First-principles data

[LDA] Cd2GeSe4 in Ama2 (remark: doubtful: it includes the strain energy of another functional's geometry): relative energy E_rel (reference: I-4 ordering) = 103.3 meV atom⁻¹
[SevenNet-l3i5 (machine-learned potential)] Pt7Ge3Si in P-6m2, #187: ΔEf = -0.36 eV atom⁻¹
[rVV10] VPt4Se8Te2 in P3m1, #156: volume per atom = 22.8 Å^3/atom
[PBEsol] SnSe in F-43m, #216: density ρ = 4.446 g/cm³, mean nearest-neighbour distance = 2.884 Å, cell parameter a = 6.659 Å, shortest distance between tin and a neighbouring atom = 2.884 Å [experiment: SnSe (Pnma): density = 6.179 g/cm³ (273 K)]
[MACE-MPA-0 (machine-learned potential)] Zr3SiO in Cmcm, #63: frequency of the lowest Γ-point optical mode (negative values denote imaginary frequencies) = 103.2 cm⁻¹
[mBJ] Ag2HgSnSTe3 in Cc (remark: doubtful: the gap is so narrow that the bands may be crossed or inverted): calculated Eg^dir = 0.129 eV
[PBEsol] TaNbMn in Imma, no spin: volume per atom = 15.4 Å^3/atom
[revM11] K3TaSeTe3 in R3m, #160: calculated band gap = 6.23 eV
[PBEsol] ordered Cd0.5Zn0.5Te in R3m, #160, -2% biaxial strain parallel to (0001): volume per atom = 30.0 Å^3/atom
[vdW-DF3-opt1] TcPt3O6 in Cmmm, #65: volume per atom = 11.3 Å^3/atom
[CHGNet 0.3.0+D3(BJ) (machine-learned potential)] SrTiN2O8 in C2/c, #15: volume per atom = 11.5 Å^3/atom
[r²SCAN] CoNi2 in Cmcm, #63: incompressibility = 218 GPa
[HSE06] Al5As3Se3 in Pmm2, #25, pressure: 2 GPa: volume per atom = 23.2 Å^3/atom
[MACE-MPA-0 (machine-learned potential)] Re3MoS4Te4 in R3m, #160: incompressibility = 90 GPa
[r²SCAN] ordered PbS0.25Se0.5Te0.25 in F222, #22, +1.5% biaxial strain parallel to (110): calculated band gap = 0.36 eV
[SevenNet-l3i5 (machine-learned potential)] ordered TiRhSb0.75As0.25 in P-43m, #215: ΔEf = -0.80 eV atom⁻¹